r2SCAN+rVV10 run on a-HfO₂ (6.7 OH/nm²), N atom (in C9H17N2Zr; bonded to 2 C and Zr, and to Hf of the surface) of the adsorbed product of the step O-H* + ZrCp(NMe2)3 → O-Zr(C5H5)(NMe2)2* + HNMe2, adsorbate coverage of 0.84 per nm² (remark: one small patch, and a learned potential made the glass; the product may have lower forms) finished: shortest N-C bond distance = 1.46 Å, distance from N to its farthest bonded C neighbor = 1.47 Å, N-Zr bond distance = 2.27 Å, length of the N-Hf bond to the substrate = 2.32 Å, Δz above the uppermost heavy atom of the adsorbate-free surface = -0.8 Å
r2SCAN+rVV10 run on clean Ge(100)-p(2×2) surface with asymmetric dimers, N atom (in C6H18N3Sn; bonded to 2 C and Sn) of reacted Sn(NMe2)4 (split into C6H18N3Sn (on Ge) and C2H6N (on Ge)), adsorbate coverage of 0.78 per nm² (remark: other products may be lower) finished: shortest N-C bond distance = 1.44 Å, distance from N to its farthest bonded C neighbor = 1.45 Å, N-Sn bond distance = 2.07 Å, Δz above the uppermost heavy atom of the adsorbate-free surface = 4.0 Å
r2SCAN+rVV10 run on clean Cu(111), N atom (bonded to 3 C and Al) of intact adsorbed AlH3(NEtMe2), adsorbate coverage of 1.14 per nm² (remark: at best metastable, as a reacted form is lower) finished: shortest N-C bond distance = 1.48 Å, distance from N to its farthest bonded C neighbor = 1.49 Å, N-Al bond distance = 2.07 Å, Δz above the uppermost heavy atom of the adsorbate-free surface = 3.6 Å
r2SCAN+rVV10 run on β-Si3N4(0001) with 6.0 NH2 and 6.0 NH per nm², N atom (in C9H24N3Zr; bonded to 2 C and Zr; one of 3 alike) of the adsorbed product of the step N-H* + Zr(NEtMe)4 → N-Zr(NEtMe)3* + HNEtMe, coverage 0.67 per nm² (remark: the product may have lower forms) finished: shortest N-C bond distance = 1.45 Å, distance from N to its farthest bonded C neighbor = 1.46 Å, N-Zr bond distance = 2.10 Å, Δz above the uppermost heavy atom of the adsorbate-free surface = 2.3 Å